Computed values

pair of neutral Ag and Ta atoms in vacuum, collision: head-on, energy: CM frame, electronic state: lowest found | scalar-relativistic r²SCAN (remark: not checked against measurements) | turning-point distance for a collision energy of 300 eV: 0.956 Å | turning-point distance for a collision energy of 1000 eV: 0.726 Å | turning-point distance for a collision energy of 3000 eV: 0.535 Å
pair of neutral B and I atoms in vacuum, collision: head-on, energy: CM frame, electronic state: lowest found | scalar-relativistic PBE0 (remark: not checked against measurements) | turning-point distance for a collision energy of 1000 eV: 0.4105 Å | turning-point distance for a collision energy of 3000 eV: 0.2576 Å
pair of neutral Cl and K atoms in vacuum, collision: head-on, energy: CM frame, electronic state: lowest found | scalar-relativistic MP2 (remark: not checked against measurements) | turning-point distance for a collision energy of 1000 eV: 0.4532 Å | turning-point distance for a collision energy of 3000 eV: 0.2927 Å
pair of neutral Ni and Ga atoms in vacuum, collision: head-on, energy: CM frame, electronic state: lowest found | scalar-relativistic PBE0 (remark: not checked against measurements) | turning-point distance for a collision energy of 1000 eV: 0.546 Å | turning-point distance for a collision energy of 3000 eV: 0.3861 Å
pair of neutral He and Br atoms in vacuum, collision: head-on, energy: CM frame, electronic state: lowest found | scalar-relativistic r²SCAN (remark: not checked against measurements) | turning-point distance for a collision energy of 1 eV: 1.816 Å | turning-point distance for a collision energy of 3 eV: 1.499 Å | turning-point distance for a collision energy of 10 eV: 1.150 Å | turning-point distance for a collision energy of 30 eV: 0.858 Å | turning-point distance for a collision energy of 100 eV: 0.608 Å | turning-point distance for a collision energy of 300 eV: 0.4057 Å
pair of neutral S and Ba atoms in vacuum, collision: head-on, energy: CM frame, electronic state: lowest found | scalar-relativistic MP2 (remark: not checked against measurements) | turning-point distance for a collision energy of 1 eV: 1.913 Å | turning-point distance for a collision energy of 3 eV: 1.840 Å | turning-point distance for a collision energy of 10 eV: 1.670 Å | turning-point distance for a collision energy of 30 eV: 1.434 Å | turning-point distance for a collision energy of 100 eV: 1.141 Å | turning-point distance for a collision energy of 300 eV: 0.848 Å
an isolated pair of neutral Zn and W atoms, lowest electronic state found, head-on collision, by centre-of-mass energy | scalar-relativistic PBE0 (remark: not checked against measurements; lacks spin-orbit coupling, which matters here) | turning-point distance for a collision energy of 1 eV: 2.086 Å | turning-point distance for a collision energy of 3 eV: 1.916 Å | turning-point distance for a collision energy of 10 eV: 1.656 Å | turning-point distance for a collision energy of 30 eV: 1.383 Å | turning-point distance for a collision energy of 100 eV: 1.104 Å
an isolated pair of neutral As and Br atoms, lowest electronic state found, head-on collision, by centre-of-mass energy | scalar-relativistic ωB97M-V (remark: not checked against measurements) | turning-point distance for a collision energy of 1000 eV: 0.609 Å | turning-point distance for a collision energy of 3000 eV: 0.4232 Å
pair of neutral O and La atoms in vacuum, collision: head-on, energy: CM frame, electronic state: lowest found | scalar-relativistic ωB97M-V (remark: not checked against measurements; the basis may hold a barely bound electron too tightly) | turning-point distance for a collision energy of 3000 eV: 0.3124 Å
pair of neutral Ar and Pb atoms in vacuum, collision: head-on, energy: CM frame, electronic state: lowest found | scalar-relativistic MP2 (remark: not checked against measurements; lacks spin-orbit coupling, which matters here) | turning-point distance for a collision energy of 1 eV: 2.377 Å | turning-point distance for a collision energy of 3 eV: 2.108 Å | turning-point distance for a collision energy of 10 eV: 1.786 Å | turning-point distance for a collision energy of 30 eV: 1.484 Å | turning-point distance for a collision energy of 100 eV: 1.156 Å
pair of neutral Zn and Rh atoms in vacuum, collision: head-on, energy: CM frame, electronic state: lowest found | scalar-relativistic Hartree-Fock (remark: not checked against measurements) | turning-point distance for a collision energy of 1 eV: 2.161 Å | turning-point distance for a collision energy of 3 eV: 1.920 Å | turning-point distance for a collision energy of 10 eV: 1.629 Å | turning-point distance for a collision energy of 30 eV: 1.362 Å | turning-point distance for a collision energy of 100 eV: 1.078 Å | turning-point distance for a collision energy of 300 eV: 0.836 Å
pair of neutral Pd and Ag atoms in vacuum, collision: head-on, energy: CM frame, electronic state: lowest found | scalar-relativistic PBE0 (remark: not checked against measurements) | turning-point distance for a collision energy of 1000 eV: 0.701 Å | turning-point distance for a collision energy of 3000 eV: 0.505 Å
pair of neutral H and Zn atoms in vacuum, collision: head-on, energy: CM frame, electronic state: lowest found | scalar-relativistic Hartree-Fock (remark: not checked against measurements) | turning-point distance for a collision energy of 1000 eV: 0.1608 Å | turning-point distance for a collision energy of 3000 eV: 0.0812 Å
an isolated pair of neutral Li and Fe atoms, lowest electronic state found, head-on collision, by centre-of-mass energy | scalar-relativistic PBE0 (remark: not checked against measurements) | turning-point distance for a collision energy of 1 eV: 1.585 Å | turning-point distance for a collision energy of 3 eV: 1.362 Å | turning-point distance for a collision energy of 10 eV: 1.073 Å | turning-point distance for a collision energy of 30 eV: 0.840 Å | turning-point distance for a collision energy of 100 eV: 0.609 Å | turning-point distance for a collision energy of 300 eV: 0.4163 Å
pair of neutral Kr and Rb atoms in vacuum, collision: head-on, energy: CM frame, electronic state: lowest found | scalar-relativistic ωB97M-V (remark: not checked against measurements) | turning-point distance for a collision energy of 1000 eV: 0.627 Å | turning-point distance for a collision energy of 3000 eV: 0.4429 Å
an isolated pair of neutral S and Br atoms, lowest electronic state found, head-on collision, by centre-of-mass energy | scalar-relativistic Hartree-Fock (remark: not checked against measurements) | turning-point distance for a collision energy of 1000 eV: 0.520 Å | turning-point distance for a collision energy of 3000 eV: 0.3433 Å
pair of neutral La and Ta atoms in vacuum, collision: head-on, energy: CM frame, electronic state: lowest found | scalar-relativistic PBE0 (remark: not checked against measurements; lacks spin-orbit coupling, which matters here) | turning-point distance for a collision energy of 1 eV: 1.910 Å | turning-point distance for a collision energy of 3 eV: 1.843 Å | turning-point distance for a collision energy of 10 eV: 1.698 Å | turning-point distance for a collision energy of 30 eV: 1.507 Å | turning-point distance for a collision energy of 100 eV: 1.248 Å | turning-point distance for a collision energy of 300 eV: 1.002 Å
pair of neutral Co and Nb atoms in vacuum, collision: head-on, energy: CM frame, electronic state: lowest found | scalar-relativistic LDA (remark: not checked against measurements) | turning-point distance for a collision energy of 1 eV: 1.471 Å | turning-point distance for a collision energy of 3 eV: 1.431 Å | turning-point distance for a collision energy of 10 eV: 1.337 Å | turning-point distance for a collision energy of 30 eV: 1.194 Å | turning-point distance for a collision energy of 100 eV: 0.989 Å | turning-point distance for a collision energy of 300 eV: 0.793 Å
pair of neutral Ti and Re atoms in vacuum, collision: head-on, energy: CM frame, electronic state: lowest found | scalar-relativistic ωB97M-V (remark: not checked against measurements) | turning-point distance for a collision energy of 300 eV: 0.839 Å | turning-point distance for a collision energy of 1000 eV: 0.625 Å | turning-point distance for a collision energy of 3000 eV: 0.4474 Å
pair of neutral Zr and Xe atoms in vacuum, collision: head-on, energy: CM frame, electronic state: lowest found | scalar-relativistic Hartree-Fock (remark: not checked against measurements) | turning-point distance for a collision energy of 1 eV: 2.702 Å | turning-point distance for a collision energy of 3 eV: 2.363 Å | turning-point distance for a collision energy of 10 eV: 1.997 Å | turning-point distance for a collision energy of 30 eV: 1.655 Å | turning-point distance for a collision energy of 100 eV: 1.293 Å | turning-point distance for a collision energy of 300 eV: 0.984 Å
pair of neutral H and Ru atoms in vacuum, collision: head-on, energy: CM frame, electronic state: lowest found | scalar-relativistic LDA (remark: not checked against measurements) | turning-point distance for a collision energy of 1000 eV: 0.1885 Å | turning-point distance for a collision energy of 3000 eV: 0.101 Å
pair of neutral Mn and Ru atoms in vacuum, collision: head-on, energy: CM frame, electronic state: lowest found | scalar-relativistic MP2 (remark: not checked against measurements; less sure, as one determinant describes the pair poorly; far from CCSD(T), as second order isn't enough) | turning-point distance for a collision energy of 3 eV: 1.441 Å | turning-point distance for a collision energy of 10 eV: 1.350 Å
pair of neutral V and Y atoms in vacuum, collision: head-on, energy: CM frame, electronic state: lowest found | scalar-relativistic Hartree-Fock (remark: not checked against measurements) | turning-point distance for a collision energy of 3 eV: 2.037 Å | turning-point distance for a collision energy of 10 eV: 1.643 Å | turning-point distance for a collision energy of 30 eV: 1.343 Å | turning-point distance for a collision energy of 100 eV: 1.049 Å | turning-point distance for a collision energy of 300 eV: 0.811 Å | turning-point distance for a collision energy of 1000 eV: 0.575 Å
pair of neutral Si and La atoms in vacuum, collision: head-on, energy: CM frame, electronic state: lowest found | scalar-relativistic PBE0 (remark: not checked against measurements) | turning-point distance for a collision energy of 1 eV: 1.884 Å | turning-point distance for a collision energy of 3 eV: 1.801 Å | turning-point distance for a collision energy of 10 eV: 1.626 Å | turning-point distance for a collision energy of 30 eV: 1.401 Å | turning-point distance for a collision energy of 100 eV: 1.106 Å | turning-point distance for a collision energy of 300 eV: 0.809 Å
pair of neutral Ru and Pd atoms in vacuum, collision: head-on, energy: CM frame, electronic state: lowest found | scalar-relativistic PBE0 (remark: not checked against measurements) | turning-point distance for a collision energy of 1 eV: 1.878 Å | turning-point distance for a collision energy of 3 eV: 1.787 Å | turning-point distance for a collision energy of 10 eV: 1.601 Å | turning-point distance for a collision energy of 30 eV: 1.391 Å | turning-point distance for a collision energy of 100 eV: 1.138 Å | turning-point distance for a collision energy of 300 eV: 0.915 Å
an isolated pair of neutral Zr and Te atoms, lowest electronic state found, head-on collision, by centre-of-mass energy | scalar-relativistic ωB97M-V (remark: not checked against measurements) | turning-point distance for a collision energy of 1 eV: 1.997 Å | turning-point distance for a collision energy of 3 eV: 1.928 Å | turning-point distance for a collision energy of 10 eV: 1.775 Å | turning-point distance for a collision energy of 30 eV: 1.551 Å | turning-point distance for a collision energy of 100 eV: 1.240 Å | turning-point distance for a collision energy of 300 eV: 0.958 Å
pair of neutral S and Cd atoms in vacuum, collision: head-on, energy: CM frame, electronic state: lowest found | scalar-relativistic PBE0 (remark: not checked against measurements) | turning-point distance for a collision energy of 1 eV: 1.840 Å | turning-point distance for a collision energy of 3 eV: 1.729 Å | turning-point distance for a collision energy of 10 eV: 1.536 Å | turning-point distance for a collision energy of 30 eV: 1.300 Å | turning-point distance for a collision energy of 100 eV: 1.024 Å | turning-point distance for a collision energy of 300 eV: 0.798 Å
pair of neutral S and Y atoms in vacuum, collision: head-on, energy: CM frame, electronic state: lowest found | scalar-relativistic PBE0 (remark: not checked against measurements) | turning-point distance for a collision energy of 1 eV: 1.718 Å | turning-point distance for a collision energy of 3 eV: 1.665 Å | turning-point distance for a collision energy of 10 eV: 1.532 Å | turning-point distance for a collision energy of 30 eV: 1.321 Å | turning-point distance for a collision energy of 100 eV: 1.041 Å | turning-point distance for a collision energy of 300 eV: 0.782 Å
pair of neutral Fe and Ga atoms in vacuum, collision: head-on, energy: CM frame, electronic state: lowest found | scalar-relativistic Hartree-Fock (remark: not checked against measurements) | turning-point distance for a collision energy of 1 eV: 2.163 Å | turning-point distance for a collision energy of 3 eV: 1.907 Å | turning-point distance for a collision energy of 10 eV: 1.568 Å | turning-point distance for a collision energy of 30 eV: 1.282 Å | turning-point distance for a collision energy of 100 eV: 1.001 Å | turning-point distance for a collision energy of 300 eV: 0.763 Å
pair of neutral Al and I atoms in vacuum, collision: head-on, energy: CM frame, electronic state: lowest found | scalar-relativistic CCSD(T) (remark: not checked against measurements; less sure, as one determinant describes the pair poorly) | turning-point distance for a collision energy of 1000 eV: 0.549 Å
an isolated pair of neutral O and Cd atoms, lowest electronic state found, head-on collision, by centre-of-mass energy | scalar-relativistic ωB97M-V (remark: not checked against measurements) | turning-point distance for a collision energy of 1 eV: 1.591 Å | turning-point distance for a collision energy of 3 eV: 1.492 Å | turning-point distance for a collision energy of 10 eV: 1.322 Å | turning-point distance for a collision energy of 30 eV: 1.122 Å | turning-point distance for a collision energy of 100 eV: 0.877 Å | turning-point distance for a collision energy of 300 eV: 0.663 Å
an isolated pair of neutral Ni and Cu atoms, lowest electronic state found, head-on collision, by centre-of-mass energy | scalar-relativistic ωB97M-V (remark: not checked against measurements) | turning-point distance for a collision energy of 1 eV: 1.705 Å | turning-point distance for a collision energy of 3 eV: 1.601 Å | turning-point distance for a collision energy of 10 eV: 1.415 Å | turning-point distance for a collision energy of 30 eV: 1.205 Å | turning-point distance for a collision energy of 100 eV: 0.964 Å | turning-point distance for a collision energy of 300 eV: 0.747 Å